First-principles data

When an isolated neutral Ag–Ta atom pair (collision: head-on, energy: CM frame, electronic state: lowest found) is calculated with scalar-relativistic Hartree-Fock (remark: not checked against measurements; lacks spin-orbit coupling, which matters here), the distance of closest approach (at 1 eV) is 2.285 Å, the distance of closest approach (at 3 eV) is 2.077 Å, the distance of closest approach (at 10 eV) is 1.771 Å, the distance of closest approach (at 30 eV) is 1.484 Å and the distance of closest approach (at 100 eV) is 1.197 Å.
We ran HSE06-D3(BJ)//r2SCAN+rVV10 on the reaction O-H* + WF6 → O-WF5* + HF (first ligand exchange) on hydroxylated monoclinic HfO2(001), with 7.6 bridging OH per nm² (simulation cell of area 1.06 nm²) (remark: not checked against measurements; includes a rearrangement after desorption; other bonds change too) and found that its desorption energy of the gaseous product is -1.04 eV.
We ran r2SCAN+rVV10 on NH2 adsorbed on fluorinated rutile SnO2(110) with 4.7 terminal and 4.7 bridging F per nm² (intact molecule, surface coverage 0.78 nm^-2) and found that its deformation energy of the surface is 0.90 eV, its deformation energy of the adsorbate is 0.08 eV, its interaction energy of the deformed adsorbate and surface is -1.91 eV, its nonlocal dispersion term of the adsorption energy is -0.16 eV, its zero-point energy change on adsorption is 0.14 eV and its highest harmonic wavenumber of the adsorbate is 3533 cm-1.
When a Zn atom (bonded to 3 O at 1.84 to 2.00 Å) in amorphous InGaZnO4 with a low mass density of 4.75 g cm⁻³ (melt-quench model no. 8, without defects) is calculated with HSE06 on r2SCAN geometries (remark: such values missed their lab check; a learned potential made the glass), the quadrupole coupling C_Q of ⁶⁷Zn is 51.2 MHz.